Calculated properties

B-segregated Mo(001)/TiN(001) coincidence interface (0.79 nm² of interface per solute atom, surface cell ratio 8:9, relative rotation 45°, residual TiN strain -0.7% / -0.7%) was studied in r2SCAN (remark: not checked against measurements; an idealized interface, with no sites tried inside the TiN), where its free-surface segregation energy from an interstitial site in bulk Mo (negative if bound), solute on the TiN fracture surface equals -0.15 eV.

H impurity at the bcc-Mo Σ11(113)[1-10] STGB (areal solute density 1/0.99 nm⁻²) was studied in r2SCAN (remark: not checked against measurements), where its surface binding energy of the solute relative to an interstitial site in bulk Mo, negative for binding, at the most stable site on either fracture surface equals -1.60 eV.

Within r2SCAN, N at the coincidence interface of Mo(110) with N-terminated wurtzite AlN(000-1) (0.84 nm² of interface per solute atom, surface cell ratio 6:5, relative rotation 19.5°, residual AlN strain 1.4% / -0.6%) (remark: not checked against measurements; an idealized interface, with no sites tried inside the AlN) is found to have a ΔE_FS of an interstitial solute, bulk Mo site to Mo fracture surface (negative if bound) of -2.48 eV.

C segregated to the coincidence interface between Mo(110) and Ru(0001) (solute coverage 1 atom per 1.05 nm², 15:16 coincidence cell, 24.7° rotation, Ru strained 3% and 0.9%) was studied in r2SCAN (remark: not checked against measurements; an idealized interface, with no sites tried inside the Ru), where its ΔE_FS of an interstitial solute, bulk Mo site to Mo fracture surface (negative if bound) equals -1.70 eV.